Calculations on strontium hexafluorogermanate (SrGeF$_6$) [Fm$\bar{3}$m, #225] with DFT (PBEsol) yield a bulk modulus of 54 GPa. Calculations on Sc6CoRu3Ni2 [I4mm] with DFT (PBEsol) yield a bulk modulus of 138 GPa. Calculations on AuCoTa [P6$_3$/mmc, #194] with DFT (PBEsol) yield a bulk modulus of 234 GPa. Calculations on As$_7$Ca$_5$P [Cm, #8] with PET-OMAD-S+D3(BJ) (machine-learned potential) yield a bulk modulus of 55 GPa. Calculations on MgSSe$_4$Zn$_4$ [R3m, #160] with PET-OMat-S (machine-learned potential) yield a bulk modulus of 55 GPa. Calculations on PbZrP2O8 [P-3m1] with DFT-LDA yield a bulk modulus of 90 GPa. Calculations on B$_2$LaMo$_2$N$_2$Y [P4mm, #99] with PET-OMat-S (machine-learned potential) yield a bulk modulus of 170 GPa. With PET-OMat-S (machine-learned potential), we obtain for RuBiSe [P21/c] a bulk modulus of 108 GPa.